Computed values

With r2SCAN meta-GGA, we obtain for a Ga atom (bonded to 4 O; 2.75 Å from the defect) at an O vacancy holding two H (charge 0; as two H on metals; the missing O was bonded to 1 In, 1 Ga and 1 Zn; nearest metals Ga at 1.9 Å, Zn at 2.3 Å, In at 2.5 Å, Ga at 2.8 Å and Ga at 3.1 Å) in amorphous-phase InGaZnO$_4$ (remark: not checked against measurements; a learned potential made the glass; includes a lasting rearrangement of the glass; with the core hole its sign may differ) an initial-state Ga 1s core-level binding energy shift relative to the Ga average in the defect-free film of 0.26 eV and an initial-state chemical shift of the Ga 1s XPS binding energy from the same atom's defect-free value of 0.18 eV.